{"compound": "Sr2Cr3As2O2", "space_group": "I4/mmm", "method": "r²SCAN", "heat of formation [eV/atom]": -1.56}